Computed values

We ran HSE06 on K2SnBr4 (P21212) and found that its theoretical E_gap is 3.03 eV.